## Al<sub>2</sub>AsBi [No. 160]
PBE+D3 results
remark: doubtful: it includes the strain energy of another functional's geometry
energy of formation: -0.1 eV per atom

## ThCr2Si2-type BaRu<sub>2</sub>As<sub>2</sub>, Ga<sub>As</sub>, 1 of 10 replaced
DFT-r2SCAN results
lattice constant a: 4.203 Å
lattice constant c: 12.13 Å
mean distance from the doped site to its 4 nearest neighbours: 2.450 Å
change in volume per atom: -0.279 %

## (010) M'-type yttrium tantalate surface, 10.8 Å thin film
DFT-PBEsol results
electron affinity: 3.5 eV

## Ni2B [I4/mcm]
rSCAN results
density of states within about 0.4 eV of the Fermi level: 0.561 states/eV per atom

## (100) TiTaSi<sub>2</sub> surface [No. 71], 3.6 Å thin film
DFT-PBE results
mean distance to the nearest neighbour: 2.557 Å
distance between the film's outermost nuclei: 1.945 Å
shortest distance between two atoms: 2.547 Å

## HfSnS2Te2 [P3m1], Ga substituting for Sn, under -0.5% of biaxial strain in the (0001) plane, 1 in 4
rev-vdW-DF2 results
density of states within about 0.4 eV of the Fermi level: 0.309 states/eV per atom

## (10-10) MoAl<sub>5</sub> surface [No. 182], 12.7 Å thin film
DFT (LDA) results
remark: doubtful: it includes the strain energy of another functional's geometry
surface energy: 2.2 J/m²

## diamond cubic silicon [No. 227], neutral V<sub>Si</sub>, 32-atom host supercell, chemical potentials taken from the elemental phases
DFT-PBE results
defect formation energy: 3.8 eV
observed: Si (Fd-3m): vacancy formation energy = 4 eV (high-purity bulk, annealed in hydrogen)